B on Si's site next to Te on Si's site in diamond cubic Si (Fd-3m) (charge 0, Cs but nearly C3v symmetry) was studied in DFT-r2SCAN, where its B–Si separation averaged over 3 neighbours of the defect's boron atom (64-site supercell, single-k-point sampling) equals 2.072 Å and its total spin magnetic moment equals 1 μB.